DFT results

- silver jarosite (AgFe₃(SO₄)₂(OH)₆): r2SCAN+U isochoric specific heat at 298 K 0.684 J/(g K)
- horváthite-(Y) (NaY(CO₃)F₂): r²SCAN isochoric specific heat at 298 K 0.692 J/(g K)
- Ca₂CoF₆ (P2₁/c, #14): r2SCAN+U isochoric specific heat at 298 K 0.770 J/(g K)
- RbSbF₆ (rubidium hexafluoroantimonate) (R-3, #148): r²SCAN isochoric specific heat at 298 K 0.516 J/(g K)
- MnGa₂F₆ (C2/c, #15): r2SCAN+U isochoric specific heat at 298 K 0.620 J/(g K)
- SrCaYBiO₆ (P-1, #2): r²SCAN isochoric specific heat at 298 K 0.395 J/(g K)
- Mn2AlCr3S8 (R-3m): r²SCAN isochoric specific heat at 298 K 0.558 J/(g K)
- ZnNiTiO4 (Imma): r2SCAN+U isochoric specific heat at 298 K 0.567 J/(g K)
- BaSrGa₄O₈ (Imm2, #44): r²SCAN isochoric specific heat at 298 K 0.428 J/(g K)
- C₁₄H₂₄Cl₁₂MnN₈Nb₆ (Fm-3m, #225): r2SCAN+rVV10 isochoric specific heat at 298 K 0.671 J/(g K)
- CuCrO₂ (cuprous chromite) (R-3m, #166): r2SCAN+U isochoric specific heat at 298 K 0.501 J/(g K)
- Ba₃Pb₂Cl₁₀ (R-3m, #166): r2SCAN+rVV10 isochoric specific heat at 298 K 0.307 J/(g K)
- CaMgSnO₄ (Imma, #74): r²SCAN isochoric specific heat at 298 K 0.546 J/(g K)
- Ca₃In₂P₄ (Pnnm, #58): r²SCAN isochoric specific heat at 298 K 0.437 J/(g K)
- TeO₂ (tellurium dioxide) (P-1, #2): r2SCAN+rVV10 isochoric specific heat at 298 K 0.370 J/(g K)
- CoTeO₃ (cobalt tellurite) (Pnma, #62): r2SCAN+U isochoric specific heat at 298 K 0.427 J/(g K)